{"formula": "bare C54-phase TiSi₂(001)", "case": "surface Ti atom (bonded to 8 Si, and to Cl of the adsorbate; 0.1 Å above the adsorbate-free surface's top heavy atom; one of 2 alike) beside intact adsorbed TaCl5, coverage 0.64 per nm²", "xc": "r²SCAN ΔSCF on r²SCAN+rVV10 geometries", "remark": "its lab check passed, but had no case like this; the thin slab distorts; the surface is metastable, as it has a lower form; at best metastable, as a reacted form is lower", "Ti 2p3/2 binding energy shift relative to the substrate peak [eV]": 0.72, "Ti 2p3/2 CLS in the initial-state approximation, relative to the substrate peak [eV]": 1.06, "final-state contribution to the Ti 2p3/2 core-level shift relative to the substrate peak [eV]": -0.34}
{"formula": "gaseous tBuCHO", "case": "name: 2,2-dimethylpropanal", "xc": "ωB97X-D3(BJ)", "zero point energy (ZPE) [eV]": 3.851}
{"formula": "gaseous Mg(iBu)Cl", "xc": "PBE0-D3(BJ)", "dipole moment [D]": 2.97, "HOMO level [eV]": -7.00, "theoretical frontier orbital energy gap [eV]": 6.02, "zero-point vibrational energy [kJ mol⁻¹]": 318.6, "standard-state entropy at 298 K [J/(mol K)]": 383, "strongest IR band position (harmonic) [cm⁻¹]": 616}
{"formula": "interstitial Ti inside the layer in free-standing monolayer 2H-MoTe2", "xc": "r²SCAN+rVV10", "remark": "such values missed their lab check", "(+/0) charge transition level above the VBM [eV]": -0.09, "donor ionization energy (+/0) [eV]": 1.26, "absolute (+1/0) transition level (vacuum level = 0) [eV]": -5.17, "acceptor ionization energy (0/-) [eV]": 1.19, "(0/-) charge transition level below the CBM [eV]": -0.01, "absolute (0/-1) transition level (vacuum level = 0) [eV]": -3.89}
{"formula": "gas-phase reaction CH3CCCCH → CH2CCCCH + H", "xc": "a collision-limit estimate on ωB97M-V//PBE0-D3(BJ) with Lindemann falloff", "remark": "not checked against measurements", "log k upper limit (base 10, k in s⁻¹) at 300 °C and 100 Pa N₂": -16.4}
{"formula": "ordered Hf₀.₅Zr₀.₅O₂", "sg": "Pc", "case": "H in an interstitial position, polar orthorhombic phase, Hf and Zr in alternate (001) planes, charge -1, atom: O with 2 Hf at 2.07 to 2.26 Å, 2 Zr at 2.13 to 2.49 Å and 2 O at 2.52 Å, 2.1 Å from the defect", "xc": "r2SCAN", "ground-state Bader charge of O [e]": -1.33, "O Bader charge variation ΔQ with respect to the perfect lattice [e]": -0.01}
{"formula": "diamond cubic elemental silicon", "sg": "Fd3̄m", "case": "substitutional Ge atom paired with Fe in an interstitial position, charge +1, spin 3/2, about Cs symmetry, nucleus: Si with 4 Si at 2.36 to 2.43 Å and 1 Fe at 2.68 Å, 2.68 Å from the atom with the most spin", "xc": "DD-PBE0 on HSE06 geometries", "remark": "the isotropic part lacks core polarization", "A_iso(²⁹Si) [MHz]": -5.38, "²⁹Si dipolar hyperfine coupling T (A∥ = a_iso + 2T) [MHz]": -1.62}
{"formula": "dissociation of Al(CH₃CH(CH₂)CH₃)2(Me-amd)* into Al(CH₃CH(CH₂)CH₃)(Me-amd)* and CH₃CH(CH₂)CH₃* on Al/Co-terminated CoAl(110)", "case": "Me-amd: N,N'-dimethylacetamidinate", "xc": "optB88-vdW//rev-vdW-DF2", "remark": "the same calculation in rev-vdW-DF2 missed its lab check; the saddle has no imaginary mode on a rigid slab", "transition-state energy referenced to the vapour-phase reactant [eV]": -1.64}
{"formula": "P21/c HfO₂ with N substituting on 9.38% of anion sites, charge-balanced by O vacancies at 4.69% site concentration", "case": "stress-free, Hf32O55N6 cell", "xc": "HSE06", "remark": "not checked against measurements", "theoretical band-gap energy (counting any defect levels) [eV]": 4.68}
{"formula": "silicon dangling bond with two Si neighbors and one O neighbor, near the interface of a HfO₂/SiO₂ bilayer on Si(001)", "case": "0.6 Å into the Si from interface 1, the upper (001) face of Si against SiO2, total charge 0, reaction: Si-Cl + H2O → Si-OH + HCl", "xc": "RPBE + transition-state theory with a kT/h prefactor", "remark": "one path at one site in one model; the bonds that change differ from those named; not checked against measurements", "log10 of the ZPE-corrected forward rate constant in s⁻¹ at 125 °C": 7.6, "log10 of the ZPE-corrected forward rate constant in s⁻¹ at 400 °C": 10.0, "log10(k_rev/s⁻¹) with zero-point energy correction at 125 °C": -32.0, "log10(k_rev/s⁻¹) with zero-point energy correction at 400 °C": -13.4}
{"formula": "hydrogenated amorphous silicon carbide (a-SiC:H, 42 at.% H, Si₄₀C₄₄H₆₀ cell)", "case": "reaction Si-CH3 + HF → Si-F + CH4 of one molecule with one Si-CH3 bond, at one 1.85 Å bond picked for a low transition state, with the attacked Si bonded to 4 C, and the leaving C to 3 H and 1 Si at angles of 105°, 111° and 116° to the bond", "xc": "transition-state theory on r²SCAN+rVV10", "remark": "not checked against measurements; the glass is a bond-switching model; no tunnelling or back reaction", "pre-exponential factor including the ZPE term at 900 °C (log10 of the value in s⁻¹)": 12.3}
{"formula": "the gas-phase dissociative electron attachment e⁻ + VO2F → VO2⁻ + F", "xc": "CCSD(T)//ωB97X-D3(BJ)", "remark": "not checked against measurements; some of this molecule's thresholds have a large triples correction", "thermochemical reaction threshold ΔE(0 K) [eV]": 4.02}
{"formula": "wz-AlN:Be,Zr with 8.33% Be and 8.33% Zr as percentages of all cation sites", "case": "stress-free, one quasi-random Al40Be4Zr4N48 cell", "xc": "LDA", "remark": "the same calculation in r2SCAN+rVV10 missed its lab check", "in-plane optical dielectric constant (perpendicular to c)": 4.96, "ion-clamped dielectric constant parallel to c": 5.26}
{"formula": "tungsten monocarbide(0001) surface", "sg": "P6̄m2", "case": "WC-type structure, 17.0 Å slab, with a stepped cut in a cell of 5.82 × 5.82 Å at 60°, on one of the slab's two faces, for the C atom 0.02 Å below the outermost atom", "xc": "r2SCAN", "Bader effective charge Q [e]": -0.87, "closest C–C separation [Å]": 1.377}
{"formula": "lone iridium adatom on suspended monolayer 1H-WSe₂ with one W vacancy and its entire first Se coordination shell of six atoms also vacant", "case": "where it lands, in a periodic sheet of 74 atoms", "xc": "r²SCAN+rVV10", "HOMO energy referenced to vacuum at the atom-bearing face [eV]": -5.29, "ε_LUMO relative to E_vac on the atom's side [eV]": -5.00}
{"formula": "p(2×2)-O/Ir(111) (0.25 ML, fcc hollow)", "case": "O atom (in C5MoO5; bonded to C and Mo; one of 2 alike) of reacted Mo(CO)6 (split into C5MoO5 (on Ir and O) and CO (on Ir)), coverage 0.98 per nm²", "xc": "r²SCAN ΔSCF on r²SCAN+rVV10 geometries", "remark": "its lab check passed, but had no case like this; other products may be lower", "O 1s XPS peak position on a Fermi-referenced binding-energy scale calibrated with one measured line [eV]": 530.90}
{"formula": "the gas-phase reaction ZnCl(OtBu) → ZnCl(OH) + Me2C=CH2", "xc": "PBE0-D3(BJ)", "imaginary frequency of the transition state (absolute value) [cm⁻¹]": 1628, "transition-state C-H bond length (bond being broken) [Å]": 1.306, "transition-state O-C bond length (bond being broken) [Å]": 2.022, "forming O-H bond length in the transition state [Å]": 1.317}
{"formula": "hcp Ru(0001) / Ca-terminated CrB-type CaSi(010) junction", "case": "listed from the bottom up, matched at 6:2 surface cells, strained by up to 2%, close-packed rows parallel", "xc": "r2SCAN", "remark": "an idealized interface; a lower structure may exist", "interfacial layer separation between the bottom Ru and the top CaSi [Å]": 0.33, "nearest-neighbour Ru–Si distance from the lower Ru to the upper CaSi [Å]": 2.35, "nearest-neighbour Ru–Ca distance from the lower Ru to the upper CaSi [Å]": 2.67}
{"formula": "the aqueous cleavage of the Si-N bond of Si(OPO(OH)2)(OH)2-NHSiH3 (a cluster model of nitride in phosphoric acid) by HF2⁻", "case": "3 further explicit waters, etchant at 1 mol/L, associative path", "xc": "r²SCAN-D4/SMD//B3LYP-D4", "remark": "this method missed its lab check", "G(reactant complex) − G(separated reactants) at 25 °C [kJ mol⁻¹]": -37.3, "Gibbs free energy difference ΔG at 25 °C of transition state 1 (Si-F formation accompanied by H transfer) with respect to the sum of the isolated reactants [kJ mol⁻¹]": -8.9, "Gibbs free energy of the first intermediate (adduct) relative to the separated reactants at 25 °C [kJ mol⁻¹]": -43.9, "ΔG(TS2, 3 H transfers) vs. separated reactants at 25 °C [kJ mol⁻¹]": -25.0, "Gibbs free energy of the second intermediate (adduct) relative to the separated reactants at 25 °C [kJ mol⁻¹]": -58.9, "ΔG‡ for Si-N bond cleavage via TS3 measured from the separated reactants at 25 °C [kJ mol⁻¹]": -44.4}
{"formula": "gas-phase reaction MoH2Cp2 + Si(OH)(OSiH3)3 → MoH(OSi(OSiH3)3)Cp2 + H2", "case": "second reactant: a molecular model of a lone silanol; surface modeled: silica", "xc": "PW6B95-D3(BJ)//ωB97X-D3(BJ)", "remark": "not checked against measurements", "enthalpy barrier at 298 K with respect to the free reactants on the singlet potential energy surface [kJ mol⁻¹]": 136.6}
{"formula": "(2×1) Ge(100) with one hydrogen atom chemisorbed on each atom of the surface dimers", "case": "etch step (*Ge)2(*GeH)GeH + HF(g) + H2O(g) → (*Ge)(*GeH)GeHF + *GeH + H2O(g) (HF breaking the Ge-Ge back bond, with H2O as the proton's relay), 1.28 nm² cell", "xc": "r²SCAN+rVV10", "remark": "its k-points omit Γ, so the gap may be too wide", "vacuum-referenced energy of the slab's lowest unoccupied state after reaction and desorption of any volatile product [eV]": -3.79}
{"formula": "the reaction SiH2OH* → SiHOH* + H* on Ru/Si-terminated CsCl-type RuSi(110)", "xc": "harmonic transition-state theory on optB88-vdW//rev-vdW-DF2", "remark": "the same calculation in rev-vdW-DF2 missed its lab check on barriers", "lg(k_fwd/s⁻¹) at 200 °C": 8.5, "lg(k_fwd/s⁻¹) at 300 °C": 9.4, "lg(k_fwd/s⁻¹) at 400 °C": 10.1, "log10 of the reverse rate coefficient in s⁻¹ per surface site at 300 °C, for unit coverages of the reacting species": 11.2}
{"formula": "third intermediate in the aqueous cleavage of the Si-N bond of Si(NH2)2F-NH2 (a cluster model of silicon nitride) by H3PO4", "case": "3 further explicit waters, etchant at 1 mol/L, associative path; at this point: adduct", "xc": "ωB97M-V/SMD//B3LYP-D4", "WBI(Si–N_leaving)": 0.46, "IAO charge on the central Si atom [e]": 1.81, "partial charge on the leaving nitrogen from intrinsic atomic orbital analysis [e]": -0.75}
{"formula": "aqueous conversion of [Zn(C3H10N2)(H2O)4]²⁺ (octahedral, singlet, ligand bound by 2 amine N) to [Zn(C3H10N2)(H2O)2]²⁺ (tetrahedral, singlet, ligand bound by 2 amine N)", "case": "balanced by liquid water; ligand, in any protonation state: 1,3-diaminopropane", "xc": "LC-ωPBE-D3(BJ)/SMD//B3LYP-D4 with no outer waters", "remark": "not checked against measurements", "standard Gibbs energy difference (products − reactants) at 25 °C [kJ mol⁻¹]": -6.6}
{"formula": "elemental ruthenium", "sg": "Fm3̄m", "case": "P on Ru's site at the coherent twin boundary on (111)", "xc": "PBEsol on r²SCAN geometries", "remark": "not checked against measurements; the reference site may not be converged", "segregation energy at the site closest to the fault plane (negative = bound) [eV]": 0.060, "segregation energy at the lowest-energy site near the fault (negative = bound) [eV]": -0.009}
{"formula": "glassy Ga₂O₃", "case": "Ga atom (neighbours O at 1.81, 1.84, 1.86 and 1.95 Å; H at 1.94 Å; nearest metal Ga at 3.18 Å; 1.94 Å from the defect) at interstitial H (charge 0; as H on metal; nearest metals Ga at 1.8 Å, Ga at 1.9 Å, Ga at 2.4 Å, Ga at 2.9 Å and Ga at 3.0 Å)", "xc": "r2SCAN", "remark": "a learned potential made the glass; the structure isn't a minimum in HSE06; this form is never the stable one in HSE06", "atomic s spin population ρs in the PAW sphere [electrons]": -0.002, "np↑ − np↓ within the atomic PAW sphere [electrons]": -0.002, "d-orbital spin population in the atom's PAW sphere [electrons]": 0.006}
{"formula": "one Y atom on defect-free freestanding single-layer 1T-PtS₂", "xc": "RPBE on r²SCAN+rVV10 geometries", "remark": "not checked against measurements; a trap on the path costs more to leave", "activation energy for penetration of the sheet from the site where it lands [eV]": 1.05}
{"formula": "free-standing (011) slab of polar orthorhombic (Pca21) ZrO₂ with 8 cation layers", "case": "polar axis c, with 1 HF taken up on each face per 38 Å² cell", "xc": "r²SCAN+rVV10", "remark": "not checked against measurements; it may have no barrier to the lower form; sensitive to the arrangement of H; only metastable; the k-mesh can miss a band edge", "electron affinity (EA) based on the bulk conduction band edge, on the face with positive polarisation charge [eV]": 2.64, "bulk-based EA of the negatively polarized surface [eV]": 4.44}
{"formula": "ZnInGaO4", "sg": "R3m", "case": "Co on In's site, ordered model, neutral, averaged over directions", "xc": "HSE06 (partly with r²SCAN force constants) + T-matrix and Boltzmann transport", "remark": "the same calculation in r2SCAN missed its lab check; the real, disordered material conducts heat much less well", "critical defect concentration for a 10% drop in κL at room temperature [per cm³]": 1.6e+20}
{"formula": "gaseous PI", "xc": "ωB97M-V//PBE0-D3(BJ)", "ground-state spin multiplicity": 3}
{"formula": "H⁻ + SiH₂(SH)⁺ ion-pair channel of gas-phase SiH₃(SH) under electron impact", "xc": "CCSD(T)//ωB97X-D3(BJ)", "remark": "not checked against measurements", "thermochemical reaction threshold ΔE(0 K) [eV]": 10.39}
{"formula": "Al(iPr-amd)I2 adsorbed on Al-terminated θ-CuAl2(001)", "case": "iPr-amd: N,N'-diisopropylacetamidinate", "xc": "rev-vdW-DF2", "remark": "some starts fell apart, so it may be short-lived", "zero-point energy change on adsorption (ΔZPE) [eV]": -0.02, "Bader charge on the adsorbate (net) [e]": -1.88, "Δφ on adsorption at 1.83 nm² per adsorbate [eV]": -0.35, "highest unscaled harmonic adsorbate frequency ω_max [cm⁻¹]": 3043}